We ran ωB97M-V//ωB97X-D3(BJ) on the gas-phase electron-impact dissociative ionization e + HfOF2 → HfF2⁺ + O + 2e (remark: not checked against measurements) and found that its thermochemical onset at 0 K is 14.50 eV.